{"compound": "tetragonal Cs3Ag2Cl3IBr", "space_group": "#119", "method": "HSEsol", "remark": "doubtful: it includes the strain energy of another functional's geometry", "mixing enthalpy with respect to I4/mmm Cs3Ag2Cl3Br2 and I4/mmm Cs3Ag2Cl3I2 [meV/atom]": -1.855}